Calculated properties

YLuO3 (space group P3m1) by LAK => harmonic average of the effective mass of holes over crystal directions 0.958 mₑ